## Zr3HfC4 (space group C2/m), under biaxial strain of -1.5% in the (010) plane
SCAN results
DOS near E_F (about ±0.2 eV): 0.129 states/eV per atom